DFT results

Within transition-state theory on optB88-vdW//r²SCAN+rVV10, the reaction [C2H3O2]* + Mo(C6H6)2 → [C2H3O2]Mo(C6H6)* + C6H6 at a full inhibitor layer of acetic acid (bound by AcOH + OH* → C2H3O2* + H2O; 3.4 per nm²) on amorphous SiO2 with 4.1 OH per 100 Å² of surface (1.45 nm² surface unit cell, gas-phase pressure of 10 Pa) (remark: not checked against measurements; a structure isn't fully relaxed; from a constrained structure, not a true saddle; one patch of a glass that a learned potential made; the slab has a lower form; with estimated vibrations) is found to have a log10 of the net turnover frequency in s⁻¹ at 150 °C, neglecting competing reactions of -12.1, a log10 of the net turnover frequency in s⁻¹ at 250 °C, neglecting competing reactions of -9.9 and a log10 of the net turnover frequency in s⁻¹ at 350 °C, neglecting competing reactions of -8.4.